Simulation summary

amorphous SiO2 with 4.1 OH per nm², reaction O-H* + Hf(NMe2)4 → O-Hf(NMe2)3* + HNMe2 (Hf(NMe2)4 = tetrakis(dimethylamido)hafnium) at a full inhibitor layer of trimethoxy(propyl)silane (bound by Si(nPr)(OMe)3 + H* → SiC5H13O2* + CH4O; 2.8 per nm²), 1.45 nm² cell, gas at 10 Pa / transition-state theory on ωB97M-V//r2SCAN+rVV10 (remark: not checked against measurements; from a constrained structure, not a true saddle; one patch of a glass that a learned potential made; the slab has a lower form; with estimated vibrations) / activation energy of the reaction from the adsorbed state, from the local Arrhenius slope at 250 °C: 1.85 eV / log10(k/s⁻¹) from the adsorbed state at 250 °C: -8.0 / log10 of the reaction probability at 250 °C: -20.8